DFT results

MgGa2 (P6_3/mmc, #194), (0001) slab, 6.8 Å film
functional: DFT (r2SCAN)
calculated band gap: 0.00 eV

Li4SnSiS6 (P1, #1)
functional: hybrid DFT (HSE06)
calculated band gap: 3.63 eV